Calculated properties

crystal; space group; case; theory; remark; isotropic hyperfine parameter a(⁶⁹Ga) [MHz]; ⁶⁹Ga anisotropic hyperfine parameter b (A∥ = a + 2b) [MHz]
wurtzite GaN; P63mc; Cd on Ga's site next to Mn on Ga's site, charge 0, spin 3/2, about Cs symmetry, nucleus: Ga with 4 N at 1.93 to 1.96 Å, 3.21 Å from the atom with the most spin, mean of 2 alike; PBEsol on HSE06 geometries; the isotropic part lacks core polarization; 36.7; 2.51